Computed values

ωB97X-D3(BJ) gives gaseous Mn(SiH3)(CO)5⁺ (doublet, cation of: pentacarbonyl(silyl)manganese) a lowest Hirshfeld ligand spin population ρs(CO) of -0.02 and a Hirshfeld spin pop. per CO ligand (max) of 0.05.